RPBE on rescaled rev-vdW-DF2 geometries run on substitutional As on the Si site 3.5 Å below the Ni-terminated δ-Ni₂Si(100) surface, indices refer to a cell with b < a < c (remark: the same calculation in rev-vdW-DF2 missed its lab check on pure metals; the clean slab may be magnetic) finished: As-on-Si defect formation energy E_f (chemical potentials: gas-phase AsH₃ − 3/2 H₂ for As, elemental solid for Si) = 0.73 eV
r2SCAN+rVV10 on rescaled rev-vdW-DF2 geometries run on Ti in place of one Si atom 2.7 Å below the Si-terminated IrSi(011) surface, axes b < a < c (remark: the same calculation in rev-vdW-DF2 missed its lab check on pure metals) finished: substitutional formation energy E_form (Ti supplied by solid titanium, Si removed to solid silicon) = -0.20 eV
rev-vdW-DF2 run on Al/Rh-terminated RhAl(110) with one outermost Al atom replaced by Ge (remark: this method missed its lab check on pure metals) finished: substitutional formation energy E_form (Ge supplied by solid germanium, Al removed to solid aluminum) = 0.37 eV, segregation energy E_seg with respect to the same type of site at a depth of 4.3 Å (negative if this site is favoured) = -1.19 eV
r2SCAN+rVV10 on rescaled rev-vdW-DF2 geometries run on Ge in place of one Ni atom 4.0 Å below the Ni/Si-terminated NiSi(111) surface, axes b < a < c (remark: the same calculation in rev-vdW-DF2 missed its lab check on pure metals) finished: substitution energy of Ge for Ni relative to solid Ge and ferromagnetic bulk Ni = 3.13 eV
RPBE on rescaled rev-vdW-DF2 geometries run on Co/Si-terminated CoSi(100) with one Co atom 0.1 Å below the surface replaced by F, F does not stay on-site when relaxed (remark: the same calculation in rev-vdW-DF2 missed its lab check on pure metals; the clean slab may be magnetic; metastable, as the impurity lies lower away from the site) finished: energy to replace cobalt with fluorine, using ferromagnetic solid cobalt and gas-phase HF minus ½ H₂ as reservoirs = 0.22 eV
BEEF-vdW on rescaled rev-vdW-DF2 geometries run on Ti in place of one W atom 1.2 Å below the Si-terminated tetragonal WSi2(112) surface (remark: the same calculation in rev-vdW-DF2 missed its lab check on pure metals) finished: substitutional formation energy E_form (Ti supplied by solid titanium, W removed to solid tungsten) = -0.58 eV, segregation energy E_seg with respect to the same type of site at a depth of 5.1 Å (negative if this site is favoured) = -0.30 eV
BEEF-vdW on rescaled rev-vdW-DF2 geometries run on single C-for-Zr substitution 1.1 Å under the terminating Si plane of ZrSi₂(021), axes c < a < b, C relaxes off the site (remark: the same calculation in rev-vdW-DF2 missed its lab check on pure metals; metastable, as a structure with a displaced host atom lies lower) finished: substitutional defect formation energy (μ_C from gaseous CH₄ minus 2 H₂, μ_Zr from bulk solid Zr) = 5.70 eV, segregation energy E_seg with respect to the same type of site at a depth of 4.6 Å (negative if this site is favoured) = -0.83 eV
rev-vdW-DF2 run on single Cu-for-Ti substitution 4.2 Å under the Al-terminated (110) face of γ-phase TiAl, indexed on the four-atom unit cell (remark: this method missed its lab check on pure metals) finished: substitutional formation energy E_form (Cu supplied by solid copper, Ti removed to solid titanium) = 0.54 eV
r2SCAN+rVV10 on rescaled rev-vdW-DF2 geometries run on one tungsten atom incorporated on the titanium sublattice of Ti₅Si₃ at 3.8 Å below the Si/Ti-terminated (0001) face (remark: the same calculation in rev-vdW-DF2 missed its lab check on pure metals; the slab may have a lower magnetic state; not fully relaxed) finished: substitutional formation energy E_form (W supplied by solid tungsten, Ti removed to solid titanium) = 0.58 eV
rev-vdW-DF2 run on Si in place of one Mo atom 5.0 Å below the Si-terminated tetragonal MoSi2(112) surface (remark: this method missed its lab check on pure metals) finished: substitutional formation energy E_form (Si supplied by solid silicon, Mo removed to solid molybdenum) = 4.03 eV
r2SCAN+rVV10 on rescaled rev-vdW-DF2 geometries run on S substituting for one Cu atom at a depth of 5.4 Å in Cu(100) (remark: the same calculation in rev-vdW-DF2 missed its lab check on pure metals) finished: formation energy of substitutional S on the Cu site relative to H₂S(g) − H₂(g) and Cu(s) = 0.66 eV
RPBE on rescaled rev-vdW-DF2 geometries run on Al/Co-terminated CoAl(110) with one Al atom 2.1 Å below the surface replaced by S (remark: the same calculation in rev-vdW-DF2 missed its lab check on pure metals) finished: formation energy of substitutional S on the Al site relative to H₂S(g) − H₂(g) and Al(s) = 2.13 eV, segregation energy E_seg with respect to the same type of site at a depth of 4.1 Å (negative if this site is favoured) = -0.73 eV
r2SCAN+rVV10 on rescaled rev-vdW-DF2 geometries run on P substituting for one Mo atom at a depth of 3.0 Å in Mo(100) (remark: the same calculation in rev-vdW-DF2 missed its lab check on pure metals) finished: P-on-Mo defect formation energy E_f (chemical potentials: gas-phase PH₃ − 3/2 H₂ for P, elemental solid for Mo) = -0.17 eV, segregation energy E_seg with respect to the same type of site at a depth of 4.6 Å (negative if this site is favoured) = -0.51 eV
rev-vdW-DF2 run on one iridium atom incorporated on the nickel sublattice of NiAl at 0.2 Å below the Al/Ni-terminated (110) face (remark: this method missed its lab check on pure metals) finished: substitution energy of Ir for Ni relative to solid Ir and ferromagnetic bulk Ni = -0.53 eV, segregation energy E_seg with respect to the same type of site at a depth of 4.2 Å (negative if this site is favoured) = -0.15 eV
RPBE on rescaled rev-vdW-DF2 geometries run on Pt substituting for one W atom at a depth of 3.1 Å in W(100) (remark: the same calculation in rev-vdW-DF2 missed its lab check on pure metals) finished: substitutional formation energy E_form (Pt supplied by solid platinum, W removed to solid tungsten) = 1.05 eV, segregation energy E_seg with respect to the same type of site at a depth of 4.6 Å (negative if this site is favoured) = 0.27 eV
BEEF-vdW on rescaled rev-vdW-DF2 geometries run on Cu in place of one Si atom 4.2 Å below the Si-terminated TaSi2(10-12) surface (remark: the same calculation in rev-vdW-DF2 missed its lab check on pure metals) finished: substitutional formation energy E_form (Cu supplied by solid copper, Si removed to solid silicon) = 1.33 eV